| compound | system | functional | remark | result |
|---|---|---|---|---|
| bilayer of α-In2Se3 (fourfold side down) on α-In2Se3 (fourfold side up) midway between AcBbA BaAcB and AcBbA CbBaC stacking | sites lettered from the bottom, anions in capitals | rev-vdW-DF2 in Quantum ESPRESSO on VASP's geometries | not checked against measurements; sensitive to the choice of valence shells | energy relative to AcBbA BaAcB stacking 14.19 meV per unit cell |
| bilayer of α-In2Se3-type Ga2S3 (fourfold side down) on α-In2Se3-type Ga2S3 (fourfold side up) midway between AcBbA BaAcB and AcBbA CbBaC stacking | sites lettered from the bottom, anions in capitals | r²SCAN+rVV10 | not checked against measurements | energy relative to AcBbA BaAcB stacking 14.98 meV per unit cell; distance from the top atomic plane of the lower layer to the bottom atomic plane of the upper layer 3.310 angstrom |
| bilayer of α-In2Se3-type Ga2Se3 (fourfold side down) on α-In2Se3-type Ga2Se3 (fourfold side up) in AcBbA AcCbA stacking | sites lettered from the bottom, anions in capitals | optB86b-vdW | not checked against measurements; sensitive to the choice of valence shells | energy relative to AcBbA BaAcB stacking 73.11 meV per unit cell; distance from the top atomic plane of the lower layer to the bottom atomic plane of the upper layer 3.878 angstrom |
| a bilayer of α-In2Se3-type In2S3 (fourfold side down) on α-In2Se3-type In2S3 (fourfold side up) with its upper layer shifted 1/6 of the cell's long diagonal from AcBbA AcCbA stacking | sites lettered from the bottom, anions in capitals, AcBbA BaAcB is at 1/3 | r²SCAN+rVV10 | not checked against measurements; a layer's own planes slip at some shifts, so it may keep its form only by symmetry | energy relative to AcBbA BaAcB stacking 42.74 meV per unit cell; distance from the top atomic plane of the lower layer to the bottom atomic plane of the upper layer 3.118 angstrom |